Calculated properties

GdGe26Si26Bi (space group No. 160) / HSEsol (remark: the magnetic order is undecided) / net spin moment 0.13 μ_B/atom
MnCo2Ir7 (space group Pm) / r²SCAN / net spin moment 0.12 μ_B/atom
3R-ZrCl2 (space group No. 160) / HSE06+D3 / net spin moment 0.00 μ_B/atom
ZnPSe2S (space group No. 2) / HSE / net spin moment 0.00 μ_B/atom
V2O5 (space group No. 85) / r²SCAN+U / net spin moment 0.00 μ_B/atom
MgOsB2 (space group No. 62) / r²SCAN / net spin moment 0.00 μ_B/atom
La3IrO7 (space group No. 63) / r²SCAN / net spin moment 0.00 μ_B/atom
CsTeOF5 (space group No. 1) / r²SCAN / net spin moment 0.00 μ_B/atom